{"compound": "Y3LuO6", "space_group": "Cm", "method": "GGA-PBEsol", "average electronic part of the relative permittivity": 4.533, "directionally averaged long-wavelength refractive index": 2.129}
{"compound": "Cu3TaSeS3", "space_group": "#160", "method": "r2SCAN meta-GGA", "average electronic part of the relative permittivity": 6.026, "directionally averaged long-wavelength refractive index": 2.455}
{"compound": "Rb2PdHgI6", "space_group": "#139", "method": "GGA-PBE", "remark": "doubtful", "average electronic part of the relative permittivity": 7.068, "directionally averaged long-wavelength refractive index": 2.659}
{"compound": "ordered Na0.75Li0.25Br0.5Cl0.5", "space_group": "#35", "method": "GGA-PBE", "average electronic part of the relative permittivity": 2.290, "directionally averaged long-wavelength refractive index": 1.513}